Simulation summary

| formula | space group | case | functional | remark | result |
|---|---|---|---|---|---|
| Mo5Si3 | I4/mcm | substitutional Si on the Mo sublattice paired with a single Mo vacancy | RPBE | the same calculation in r2SCAN missed its lab check on diffusion in compounds | activation energy for migration along [001] 2.29 eV; c-axis diffusion activation energy Q, E_f + E_m, stoichiometric composition at 300 °C 5.09 eV; activation energy for c-axis migration, measured from the lowest-lying metastable configuration on the path 1.91 eV |
| α-quartz SiO2 | P3_221 | H–Sn complex (H_i–Sn_Si), net charge +1 e | DFT-r2SCAN | - | QTAIM charge of a single O atom 1.0 Å away from the defect centre -1.45 e; QTAIM charge of a single O atom 2.0 Å away from the defect centre -1.39 e; QTAIM charge of a single Si atom 2.6 Å away from the defect centre 3.22 e; QTAIM charge of a single O atom 2.7 Å away from the defect centre -1.39 e; QTAIM charge of a single O atom 2.8 Å away from the defect centre -1.40 e; QTAIM charge of a single O atom 3.0 Å away from the defect centre -1.61 e |
| freestanding (101)-oriented tetragonal Hf0.5Zr0.5O2 (P42/nmc) thin film with a thickness of 5 cation layers | - | indices defined for lattice constants 3.6, 3.6, 5.2 Å, hafnium and zirconium occupying alternate planes, double-sided adsorption with 5 H2O per side in a 45 Å² cell | r²SCAN+rVV10 | not checked against measurements; some molecules are loosely bound and turn easily; sensitive to the arrangement of H | ⟨M–O⟩ bond length of 3-coordinated O at the lower-vacuum-level termination 2.08 Å; average Bader charge of O bonded to 3 cations at the surface with the lower vacuum level -1.29 e; ⟨M–O⟩ bond length of 4-coordinated O at the lower-vacuum-level termination 2.24 Å; average Bader charge of O bonded to 4 cations at the surface with the lower vacuum level -1.33 e; average bond length of OH bonded to 1 cation on the surface with the lower vacuum level 2.13 Å; average net Bader charge of OH with 1 cation neighbor at the lower-vacuum-level surface -0.70 e |
| a-InGaZnO4 obtained at a quenching rate of 270 K ps⁻¹ | - | O atom (bonded to 2 In and 2 Zn; 3.63 Å from the defect) at an O vacancy (charge 0; the missing O was bonded to 2 In, 1 Ga and 1 Zn; nearest metals Ga at 1.5 Å, Zn at 2.2 Å, In at 2.3 Å, In at 2.8 Å and Ga at 3.3 Å) | HSE06 on r²SCAN geometries | such values missed their lab check; a learned potential made the glass | C_Q(¹⁷O) -3.26 MHz |
| tetragonal BaTiO3 | P4mm | W on Ti's site | DFT-HSE06 | the perfect host is probably unstable at 0 K | ZPL for capture of a valence-band hole (initial charge state +1) 2.97 eV; Franck–Condon relaxation energy on hole trapping by the +1 charge state 0.91 eV; average phonon energy for hole capture in charge state +1 79 meV; lower limit of the Huang-Rhys parameter for hole capture at q = +1 11.5; classical activation energy for non-radiative capture of a hole by the defect with charge +1 1.16 eV; emission maximum assuming radiative hole capture by a center of charge +1 2.05 eV |
| the reaction PhEt* → cyclo[C(CHCH3)CHCHCHCHCH]* + H* on Ru(10-11) | - | PhEt: ethylbenzene | rev-vdW-DF2 | this method missed its lab check | reaction barrier measured from the adsorbed reactant 0.11 eV; transition-state energy relative to the gas-phase reactant -2.70 eV |
| single ZrSe2 sheet on a polar monolayer Ga2Se3 substrate of the α-In2Se3 structure type | - | 1×1 on 1×1 supercell, polar layer strained to match, polarization pointing away from ZrSe2, which sits on the sixfold-coordinated side | HSE06 on r²SCAN+rVV10 geometries | not checked against measurements | valence-band maximum (VBM) at Γ vs. vacuum above the slab -6.202 eV; layer-projected weight of the valence band maximum (VBM) on layer 1 from the bottom 0.00 %; layer-projected weight of the valence band maximum (VBM) on layer 2 from the bottom 100 %; CBM at M vs. vacuum (top surface) -5.041 eV; layer-projected weight of the conduction band minimum (CBM) on layer 1 from the bottom 9 %; layer-projected weight of the conduction band minimum (CBM) on layer 2 from the bottom 91 % |
| the gas-phase dissociation Au(CO) → Au + CO | - | - | B2GP-PLYP-D3(BJ)//ωB97X-D3(BJ) | not checked against measurements | bond dissociation energy at 0 K 0.63 eV |
| MoSi2 | I4/mmm | unsupported 0.68-nm-thick nanosheet with (110) faces, made, 3 layers of atoms, upper face decorated with ordered chlorine adatoms (5.6 nm⁻²), J ∥ [1-10], T = 300 K | RPBE on rescaled r²SCAN geometries | not checked against measurements | ballistic conductance per unit width at E − E_F = -0.2 eV 2.77 G₀/nm; ballistic conductance per unit width at E − E_F = -0.1 eV 4.06 G₀/nm; ballistic conductance per unit width at E − E_F = +0.1 eV 4.63 G₀/nm; ballistic conductance per unit width at E − E_F = +0.2 eV 4.29 G₀/nm |
| the reaction CHOH* → HCO* + H* on Cu(111) | - | - | r²SCAN+rVV10//rev-vdW-DF2 | not checked against measurements | reaction energy for separately adsorbed reactants and products -0.35 eV |
| Al(CH3)2Cp adsorbed on Al-terminated θ-CuAl2(001) | - | - | rev-vdW-DF2 | this method missed its lab check on binding energies | harmonic free energy of adsorption at 10 Pa and 200 °C 0.50 eV; harmonic free energy of adsorption at 10 Pa and 300 °C 0.82 eV; harmonic free energy of adsorption at 10 Pa and 400 °C 1.13 eV |
| P4mm PbTiO3(001) slab between two RuO2-terminated SrRuO3(001) electrodes held at the same potential | - | abrupt interfaces, cubic-phase perovskite SrRuO3 strained to match a single-domain, PbO-terminated film of 9 cation planes | PBEsol on r²SCAN+rVV10 geometries | not checked against measurements; the film is so thin that its interfaces distort its middle; a band edge may be pinned at the Fermi level | electric field in the film perpendicular to the interfaces (positive in the polarisation direction) -3.5 MV/cm |
| O on S's site beside O on S's site in the same plane in free-standing monolayer 2H-MoS2 | - | - | rev-vdW-DF2 | not checked against measurements | pair binding energy (neutral defects, positive = bound) -0.02 eV |
| hexagonal GaN | - | F interstitial (F_i), charge -1, C3v symmetry, local vibrational mode: the 4th highest of 4 found about its light atoms, in a phonon gap | DFT-r2SCAN | further local modes may be missing | KE(defect F)/KE(mode) 0.50; largest single-atom fractional contribution to the mode kinetic energy among the 3 Ga neighbors 1.98 Å away from the F of the defect 0.09; 2nd highest kinetic energy distribution (KED) fraction among the 3 gallium atoms 1.98 Å from the defect's fluorine 0.09; fraction of the mode's kinetic energy on a Ga atom 1.98 Å from the defect's F atom (3rd largest fraction among 3 such atoms) 0.09; inclination to the c axis of the motion of the fluorine atom in the defect 0 degrees |
| slab of Si(100)-(2×1) with each dimer atom capped by one H and HCl subsequently added at an areal density of 2.5 nm⁻² | - | recoil ejection of Cl from the surface, outermost Cl coordinated to 1 Si of the surface, kicked straight out along the normal, lateral cell area 1.18 nm², 0 K | r²SCAN molecular dynamics | this method missed its lab check on differences between elements' cohesive energies; from the kinematics of one elastic head-on hit from behind, so not a sputtering threshold | He ion energy at which the maximum energy transfer equals the threshold recoil energy 12.8 eV; Ne ion energy at which the maximum energy transfer equals the threshold recoil energy 5.05 eV; Ar ion energy at which the maximum energy transfer equals the threshold recoil energy 4.68 eV; Kr ion energy at which the maximum energy transfer equals the threshold recoil energy 5.59 eV; Xe ion energy at which the maximum energy transfer equals the threshold recoil energy 6.97 eV; lowest primary electron energy able to impart the threshold recoil 70.5 keV |
| YAuIn | P-62m | r2SCAN structure | PBEsol + Boltzmann transport with a constant mean free path | not checked against measurements | three-axis-averaged transverse orbital Δρ/ρ(0) at Bℓ = 100 T nm (ℓ the mean free path) 1.1 %; three-axis-averaged transverse orbital Δρ/ρ(0) at Bℓ = 1000 T nm (ℓ the mean free path) 35 %; three-axis-averaged longitudinal orbital magnetoresistance at Bλ = 100 T·nm 0.50 %; three-axis-averaged longitudinal orbital magnetoresistance at Bλ = 1000 T·nm 12 % |
| W (110), bare | - | reaction SiMe2(C2H4CF3)(NMe2) → SiC6H13NF3* + CH3* (SiMe2(C2H4CF3)(NMe2) = (dimethylamino)dimethyl(3,3,3-trifluoropropyl)silane), 1.13 nm² surface unit cell | r²SCAN+rVV10 | - | d_TS(Si–C) of the bond cleaved in the reaction 1.99 Å; lower bound on the imaginary frequency of the transition state 82 cm-1 |
| W(CO)6/fluorinated α-Al2O3(0001) (15.3 bridging F nm⁻²) | - | intact molecule, surface coverage 0.73 nm^-2 | r²SCAN+rVV10 | - | surface deformation energy 0.00 eV; deformation energy of the adsorbate 0.00 eV; E_int between the deformed adsorbate and surface -0.40 eV; nonlocal vdW term of the adsorption energy -0.30 eV |
| the aqueous reaction CH3C(O)OOH + SiH(OH)(SiH3)2 → CH3COOH + Si(OH)2(SiH3)2 | - | undissociated molecules at 1 mol/L in pure water, no explicit solvent | PBE0-D3(BJ)/SMD//B3LYP-D4 | checked against only a few measurements | change in Gibbs energy on reaction at 25 °C -424.0 kJ/mol |
| monoclinic HfO2 | P2_1/c | Li interstitial (Li_i), charge 0, spin 1/2, about C1 symmetry, nucleus: O with 4 Hf at 2.12 to 2.28 Å, 2.13 Å from the atom with the most spin | DFT-HSE06 | this charge is never the stable one | isotropic part of the ¹⁷O hyperfine tensor -2.11 MHz; anisotropic ¹⁷O hyperfine coupling constant b (A∥ = a + 2b) -7.08 MHz; ¹⁷O quadrupole coupling constant -0.60 MHz; η_Q 0.39; Voronoi spin population of the atom 0.088 electrons; spin-up minus spin-down p occupation in the atom's PAW sphere 0.019 electrons |
| reaction Ni(CH2CHCH2)(Cp)* → Ni(cyclo[CCHCHCHCH])(CH2CHCH2)* + H* on Al/Ni-terminated NiAl(110) precovered with 0.6 Ni(Cp) per nm² | - | 1.64 nm² surface supercell | RPBE//rev-vdW-DF2 | DFT didn't follow the whole path; the reactant is unbound in this method, so this means little | reaction barrier measured from the adsorbed reactant 1.25 eV |
| aqueous Ge(OH)F2-OGe(OH)3 + F⁻ reaction (Ge–O cleavage, GeO2 cluster model) | - | 3 additional explicit water molecules, 1 M etchant, associative mechanism | r²SCAN-D4/SMD//B3LYP-D4 | this method missed its lab check; in ωB97M-V/SMD it lies below a neighboring minimum, so is no barrier from that side | relative Gibbs energy of TS1 (Ge-F formation, 25 °C, separated reactants taken as zero) -8.5 kJ/mol |
| pair of neutral Nb and Cs atoms in vacuum | - | lowest-energy state found, classical scattering from the repulsive branch, as a function of c.m. collision energy | scalar-relativistic PBE0 | not checked against measurements | momentum-transport cross section for collisions at 100 eV 5.79 Å²; momentum-transport cross section for collisions at 300 eV 3.62 Å²; momentum-transport cross section for collisions at 1000 eV 1.95 Å²; momentum-transport cross section for collisions at 3000 eV 1.05 Å² |
| POF3 adsorbed on Mo(110) | - | - | detailed balance with unit sticking on optB88-vdW//rev-vdW-DF2 | the same calculation in rev-vdW-DF2 missed its lab check on binding energies | log10 of the rate constant for desorption in s⁻¹ at 200 °C -2.2; log10 of the rate constant for desorption in s⁻¹ at 300 °C 1.0; log10 of the rate constant for desorption in s⁻¹ at 400 °C 3.2 |
| Cl substituting for Al at the Σ5 (210)[001] symmetric tilt grain boundary in RuAl with the CsCl structure | - | Al-site substitution, d = 1.0 Å from the GB plane, GB area per solute 1.19 nm² | DFT-r2SCAN | not checked against measurements | solute segregation energy, referenced to a substitutional site in bulk RuAl (negative values favour segregation) -1.14 eV |
| one Ag atom on free-standing pristine monolayer 1H-MoS2, at 4% biaxial tension | - | - | r²SCAN+rVV10 | this method missed its lab check | E_sheet + E_free atom − E_sheet+atom at the most stable site 1.12 eV; saddle-point energy for permeation relative to the free atom 2.32 eV; energy at the most stable site relative to bulk Ag 2.04 eV; energy of the penetration transition state referenced to bulk Ag 5.48 eV |
| HfNi2Si2 | I4/mmm | r2SCAN structure | PBEsol + Boltzmann transport with a constant mean free path | the same calculation in r2SCAN missed its lab check | n_H(295 K) from the magnitude of the mean Hall coefficient 8.43 ×10²² cm⁻³; Hall mobility per nanometre of carrier mean free path (T = 295 K) 0.765 cm² V⁻¹ s⁻¹ |
| C | Fd-3m | Ge on C's site, neutral, 1e20 defects/cm³ | HSE06 (partly with r²SCAN force constants) + T-matrix and Boltzmann transport | the same calculation in r2SCAN missed its lab check | lattice thermal conductivity reduction at 300 K 76 %; thermal resistivity increment ΔW (300 K) 1.2 m K/kW |
| titanium interstitial embedded in the layer of an unsupported 2H-WS2 monolayer | - | - | rev-vdW-DF2 | - | equilibrium charge state at midgap 0.00 e |
| amorphous multicomponent oxide with In, Ga and Zn cations in a mole ratio of 1:3:6 | - | O atom (bonded to 1 In, 1 Ga and 2 Zn; 2.63 Å from the defect) at an O vacancy holding one H (charge +1; as H on metal; the missing O was bonded to 1 Ga and 3 Zn; nearest metals Ga at 1.7 Å, Zn at 2.1 Å, Zn at 2.4 Å, Zn at 2.8 Å and Zn at 3.3 Å) | HSE06 on r²SCAN geometries | such values missed their lab check; a learned potential made the glass | C_Q(¹⁷O) -2.83 MHz |
| the reaction cyclo[CH2CH2CH2CH2CHCH]* → cyclo[CH2CH2CH2CHCHCH]* + H* on Co(0001) | - | - | r²SCAN+rVV10//rev-vdW-DF2 | not checked against measurements | reaction energy for separately adsorbed reactants and products -0.16 eV |
| a free-standing (101) film of 8 cation layers cut from tetragonal (P42/nmc) ZrO2 | - | indexed on a 3.6 × 3.6 × 5.2 Å cell, with 4 × (O replaced by 2 F) on each face per 45 Å² cell | r²SCAN on r²SCAN+rVV10 geometries | not checked against measurements; it may have no barrier to the lower form; only metastable | surface formation energy (mean of both faces, relative to the crystal and free HF and H2O at 0 K) -1.11 J m-2; total energy referenced to the monoclinic (P21/c) bulk crystal and isolated HF and H2O at T = 0 K -117.7 meV per cation; reaction energy relative to the bare film per O replaced by 2 F, consuming HF and releasing H2O (negative if favorable) -1.669 eV; abs. face-to-face vacuum-level offset 0.03 eV |